With DFT-HSE06, we obtain for manganese substituting for silicon in 4H-SiC (4H polytype, charge -1, spin 2, on the quasi-cubic site of Si, about Cs symmetry, nucleus: Mn with 4 C at 2.01 to 2.04 Å, part of the defect and with the most spin) (remark: transition-metal guests' couplings missed their lab check; the orbital term is left out, and may be large) an isotropic ⁵⁵Mn hyperfine coupling a of -74.0 MHz and an axial ⁵⁵Mn hyperfine coupling b (A∥ = a + 2b) of -20.4 MHz. Calculations on HfCp2Me2 adsorbed on bare monoclinic WO3(001) (coverage 0.92 per nm², reacted: split into HfC11H13 (on O) and CH3 (on O), 1 Hf-C bond opened) with RPBE-D3//r2SCAN+rVV10 (remark: not checked against measurements; electrons probably enter the slab's conduction band, so it's sensitive to the cell and method; other products may be lower) yield a reactive adsorption energy from the gas (negative if exothermic) of -2.20 eV. Calculations on the reaction BuNH2 → C4H10N* + H* (by C-H scission, on the surface's metal atoms; BuNH2 = butylamine) on clean (100)-oriented TiN surface (1.16 nm² periodic slab model) with optB88-vdW//r2SCAN+rVV10 (remark: r2SCAN+rVV10 missed its lab check on barriers) yield an activation barrier (from the adsorbed state) of 1.79 eV and a transition-state energy (relative to the separated reactants) of 0.46 eV. Calculations on the reaction N-H* + Ru(EtCp)(dmpd) → N-Ru(dmpd)* + EtCpH (Ru(EtCp)(dmpd) = (2,4-dimethylpentadienyl)(ethylcyclopentadienyl)ruthenium) on amorphous Si3N4 with 4.3 NH2 and 4.3 NH per nm² (1.16 nm² cell, gas at 10 Pa) with transition-state theory on ωB97M-V//r2SCAN+rVV10 (remark: r2SCAN+rVV10 missed its lab check on sticking probabilities; crowded by its periodic images; its edge-sharing tetrahedra may be unusually reactive; one patch of a glass that a learned potential made; the slab has a lower form; with estimated vibrations) yield a log10 of the net rate per site in s⁻¹, ignoring competing reactions (150 °C) of -19.7, a log10 of the net rate per site in s⁻¹, ignoring competing reactions (250 °C) of -16.3, a log10 of the net rate per site in s⁻¹, ignoring competing reactions (350 °C) of -14.0 and a log10 of the net rate per site in s⁻¹, ignoring competing reactions (450 °C) of -12.4. With ωB97M-V//r2SCAN+rVV10, we obtain for the reaction Ni(PEt3)* + 2 Cl* → NiCl2(PEt3)(g) at the added Ni atom (originally bonded to 4 Cl) on (10-14) NiCl2 with one additional NiCl2 unit (in-plane supercell area: 1.44 nm2) (remark: not checked against measurements; a structure isn't fully relaxed; another spin state is close in energy) a desorption energy of the etch product of 2.47 eV. With r2SCAN with spin–orbit coupling + Boltzmann transport with a constant mean free path, we obtain for tetragonal WSi2 [I4/mmm, No. 139] (geometry optimized at the r²SCAN level) (remark: the same calculation in r2SCAN missed its lab check) an ordinary weak-field Hall coefficient at 295 K (negative if electron-like) (field along a) of -12.2 ×10⁻¹⁰ m³/C, an ordinary weak-field Hall coefficient at 295 K (negative if electron-like) (field along c) of 33.3 ×10⁻¹⁰ m³/C and an ordinary weak-field Hall coefficient at 295 K (negative if electron-like) (averaged over directions) of 2.99 ×10⁻¹⁰ m³/C. With r2SCAN+rVV10, we obtain for yttrium-doped ZrO2 in the polar Pca2_1 phase, Y on 6.25% of cation sites with compensating V_O on 1.56% of O sites ((111) film, +2% biaxial strain, one Zr30Y2O63 SQS) a mean Bader charge of Y of 2.25 e, a mean Bader charge of Zr of 2.69 e and a mean Bader charge of O of -1.35 e. Calculations on N in place of one Al atom in the top plane of the Al-terminated NiAl(100) surface (N relaxes off the site) with r2SCAN+rVV10 on rescaled rev-vdW-DF2 geometries (remark: the same calculation in rev-vdW-DF2 missed its lab check on pure metals; metastable, as the impurity lies over 1 eV lower away from the site; reference state: run without spin, though it may be magnetic) yield a segregation energy (from the like site 5.7 Å deep, negative if this site is favored) of -2.07 eV. With ωB97X-D3(BJ), we obtain for gaseous RhCp(CNMe)⁺ (doublet, cation of: (cyclopentadienyl)(methyl isocyanide)rhodium) a zero-point energy of 3.620 eV. Calculations on the gas-phase reaction In(OMe)3 + NH3 → In(NH2)(OMe)2 + MeOH with CCSD(T)//PBE0-D3(BJ) (remark: not checked against measurements; the saddle lies below the separated products; the reactants first form a complex; the barrier from the reactants' complex may be much higher) yield an activation enthalpy at 298 K (one step, from separated reactants) of -41.6 kJ/mol. With detailed balance with unit sticking on rev-vdW-DF2, we obtain for CpH adsorbed on Ru(0001) (remark: this method missed its lab check on binding energies) a log10 of the desorption rate constant in s⁻¹ (200 °C) of -7.2, a log10 of the desorption rate constant in s⁻¹ (300 °C) of -2.9 and a log10 of the desorption rate constant in s⁻¹ (400 °C) of 0.1. With optB88-vdW//r2SCAN+rVV10, we obtain for the reaction Si-H* + Hf(MeCp)2Me(OMe) → Si-OMe* + HfH(MeCp)2Me (Hf(MeCp)2Me(OMe) = methoxo(methyl)bis(methylcyclopentadienyl)hafnium) on H-terminated Si(100)-(2×1), one H per surface dimer atom (1.18 nm² periodic slab model) (remark: not checked against measurements) a reaction energy (from the separated reactants to the separated products) of 0.66 eV. Calculations on a Ga atom (bonded to 2 C and Cl) of gaseous chlorodimethylgallium (GaMe2Cl) (isolated molecule) with r2SCAN on r2SCAN+rVV10 geometries yield a Bader charge of Ga (ground state) of 1.32 e and a Bader charge of Ga (with the core hole, counting its charge) of 1.60 e. Calculations on the cleavage of the Si–N bond by aqueous OH⁻ in the Si(CH3)(OH)2-NHSiH3 cluster model of SiCN (associative pathway, 3 additional explicit waters, etchant concentration 1 mol/L) with DLPNO-CCSD(T)/CBS//B3LYP-D4 plus ωB97M-V/SMD solvation (remark: this method missed its lab check; ωB97M-V's Si-N barriers are far below those from measured etch rates) yield a Gibbs energy barrier at 25 °C (largest rise from the reactants or any minimum reached first) of 70.2 kJ/mol and a log10 of the Eyring rate per bond in s⁻¹ (25 °C, 1 mol/L of etchant) of 0.5. With r2SCAN + a Boltzmann size-effect model, we obtain for orthorhombic TiNi2Cu [Pmmn, No. 59] ((110) top surface, in-plane current perpendicular to [001], single crystal, fully diffuse surfaces, setting with a < b) (remark: not checked against measurements; its bulk resistivity comes from a calculation that missed its lab check) a square-wire resistivity at 295 K (5 nm wide) of 26.8 μΩ cm, a square-wire resistivity at 295 K (10 nm wide) of 19.1 μΩ cm and a square-wire resistivity at 295 K (20 nm wide) of 15.2 μΩ cm. With r2SCAN on r2SCAN+rVV10 geometries, we obtain for a free film of layered hexagonal (P63/mmc) AlN (bare, from bulk and surface energies alone) (remark: the same calculation in r2SCAN+rVV10 missed its lab check; rough under about 2 nm) a thickness below which it is more stable than the wurtzite (P63mc) phase (at that phase's density) of 1.7 nm.